Calculated properties

According to r²SCAN, orthorhombic Ni3Cu (space group Pnma, orthorhombic) has a resistivity–mean free path product along the worst axis of 10.6 ×10⁻¹⁶ Ω m² and a transport spin polarization of 75 %. According to r²SCAN, tetragonal CaMg2Ge2 (space group P4/nmm, tetragonal) has a resistivity–mean free path product along the worst axis of 282 ×10⁻¹⁶ Ω m². According to r²SCAN, ScAg2Sn (space group Pmmn) has a resistivity–mean free path product along the worst axis of 29.7 ×10⁻¹⁶ Ω m². According to r²SCAN, tetragonal La2Au4Al3Si (space group P-4m2, tetragonal) has a resistivity–mean free path product along the worst axis of 24.3 ×10⁻¹⁶ Ω m². According to r²SCAN, orthorhombic Sc5Co6Al (space group Cmmm, orthorhombic) has a resistivity–mean free path product along the worst axis of 37.7 ×10⁻¹⁶ Ω m². According to r²SCAN, orthorhombic YSc2Zn2 (space group Cmcm, orthorhombic) has a resistivity–mean free path product along the worst axis of 24.7 ×10⁻¹⁶ Ω m². At the r²SCAN level, LaCu2Ga2 (space group I4/mmm) shows a resistivity–mean free path product along the worst axis of 12.0 ×10⁻¹⁶ Ω m². At the r²SCAN level, trigonal MgAl2Ge2 (space group P-3m1, trigonal) shows a resistivity–mean free path product along the worst axis of 146 ×10⁻¹⁶ Ω m². At the r²SCAN level, tetragonal Pt5InSn (space group P4/mmm, tetragonal) shows a resistivity–mean free path product along the worst axis of 18.6 ×10⁻¹⁶ Ω m². At the r²SCAN level, hexagonal MnPtGa (space group P-6m2, hexagonal) shows a resistivity–mean free path product along the worst axis of 13.0 ×10⁻¹⁶ Ω m² and a transport spin polarization of 34 %. According to r²SCAN, orthorhombic SrMg3Ga2 (space group Immm, orthorhombic) has a resistivity–mean free path product along the worst axis of 37.9 ×10⁻¹⁶ Ω m². According to r²SCAN, Mg5Cu6Al (space group Immm) has a resistivity–mean free path product along the worst axis of 11.5 ×10⁻¹⁶ Ω m².